AgAl6CuNi4 (space group C2/m, No. 12), lattice parameters set to Ti4CuAgAl6 values
functional: r2SCAN+rVV10
calculated electronic band gap: 0.00 eV

GePtS2Se2 (space group Imm2, No. 44)
functional: LDA (VWN)
calculated electronic band gap: 0.25 eV